Simulation summary

trigonal ordered ZnGeTe0.75Se0.25 (P3m1, trigonal) by DFT (PBEsol) => formation energy 0.03 eV per atom
orthorhombic CaAs2 (Pnma, orthorhombic) by PET-OMAD-S (machine-learned potential) => shear modulus (Hill average) 32.40 GPa, Young's modulus (Hill average) 80.11 GPa, Poisson's ratio (Hill average) 0.236, longitudinal speed of sound in a polycrystal 4.440 km/s, transverse speed of sound in a polycrystal 2.609 km/s, elastic Debye temperature 306.9 K
AuSb2S2 (P21/m), sheet, 2 layers by MS-B86bl (remark: doubtful: the k-mesh, or the interpolation on it, may be too coarse) => density of states within about 0.2 eV of the Fermi level 0.203 states/eV per atom
orthorhombic MgTa2Se3S (Pmn21, orthorhombic) by PET-MAD-S 1.6+D3(BJ) (machine-learned potential) => bulk modulus 82 GPa
rhombohedral Ta5Mo2(0001) slab (R-3m, rhombohedral), d_slab = 13.0 Å by DFT-LDA => work function 3.96 eV
hexagonal Ti6MnIn2 (P-62m, hexagonal), Hg_In center, 1 out of 6 by DFT-LDA (remark: doubtful: it includes the strain energy of another functional's geometry) => substitution energy 0.24 eV
cubic TaMn2Si (Fm-3m, cubic), neutral V_Ta center, calculated in a cell of 32 atoms by DFT (PBEsol) => density of states within about 0.4 eV of the Fermi level 0.758 states/eV per atom, spin polarisation near the Fermi level -36.34 %, net spin moment of the cell 12.87 μB, largest spin moment on one atom 1.589 μB
Ti6Ga2C (Fm-3m) by DFT (PBEsol) => lattice constant a 8.102 Å, density 5.478 g/cm³, mean distance to the nearest neighbour 2.246 Å, shortest distance between two atoms 2.069 Å